Computed values

Task: estimate the r²SCAN result for hexagonal GaN (P63mc) in which S substitutes for 1.39% of the N (dopant concentration 6.1×10²⁰ cm⁻³) (periodically repeated neutral dopants, lattice constants fixed at the undoped r2SCAN values, no SOC) (remark: the same calculation in HSE06 missed its lab check).
Answer: Fermi level above the valence band edge 3.300 eV, rise of the absorption edge 1.095 eV, optical effective mass of the electrons 0.372 m_e and unscreened plasma energy 1.50 eV

Q: What does TASK on r2SCAN geometries give for Nb-doped InGaZnO$_{4}$ (R3m, 6.25% of Zn sites, 7.7×10²⁰ cm⁻³) (crystal with separate Ga and Zn layers, neutral dopants in a periodic supercell, undoped r2SCAN lattice parameters, without SOC) (remark: the same calculation in HSE06 missed its lab check; dopant states pin the Fermi level, so the carrier count is an estimate)?
A: The Fermi level above the valence band edge is 3.732 eV, the rise of the absorption edge is 1.064 eV, the optical effective mass of the electrons is 0.450 m_e and the unscreened plasma energy is 1.71 eV.